DFT results

With r2SCAN, we obtain for Na3Sc2IrO6 [C2/m] a total magnetic moment per atom of 0.00 μB per atom.